First-principles data

PBEsol on r2SCAN geometries run on ScAl (space group #221), W impurity, rich limits set by the pure elements or spontaneous vacancies, ignoring other compounds (remark: the same calculation in r2SCAN missed its lab check; this route is in doubt) finished: equilibrium activation energy Q for diffusion via Sc vacancies in the Sc-rich limit, measured from its lowest-energy site = 5.19 eV, equilibrium activation energy for diffusion by the Al vacancy mechanism, relative to its most stable site (Sc-rich limit) = 3.56 eV, equilibrium activation energy for diffusion by the Sc vacancy mechanism, relative to its most stable site (Al-rich limit) = 2.39 eV, equilibrium activation energy Q for diffusion via Al vacancies in the Al-rich limit, measured from its lowest-energy site = 4.50 eV